Simulation summary

Co1 O6 Pt1 Sn1 (P4_2nm) by r²SCAN+U → shear modulus 87.4 GPa, Young's modulus 231 GPa, Poisson ratio 0.32, density 7.84 g/cm³, hydrostatic bulk modulus 216 GPa, universal anisotropy index 1.9